crystal & case & method & remark & result \\
\hline
monoclinic zirconia & Cl–La defect pair (Cl_O–La_Zr), charge +1, spin 1/2, on the O site with 3 Zr at a mean 2.09 Å, about C1 symmetry, nucleus: Zr with 7 O at 2.06 to 2.26 Å, 2.26 Å from the atom with the most spin & HSE06 & this charge is never the stable one; the isotropic part lacks core polarization & ⁹¹Zr dipolar hyperfine term T (A∥ = a_iso + 2T) 0.37 MHz \\
a-SiO2 (4.1 OH/nm²) & band of the bend of CH bonded to two C and Ru (mixed with the C-C stretch of CH bonded to two C and Ru; the 2nd highest in wavenumber of 4 such; 2 modes per cell) at the reacting site before the step O-H* + O-Ru(C5H5)* → (O)2Ru* + CpH (earlier: RuCp2 binds at O-H and loses Cp as CpH), 1.5 nm² cell & rev-vdW-DF2 & not checked against measurements; one small patch, and a learned potential made the glass & out-of-plane IR intensity per cell 1.5 km/mol \\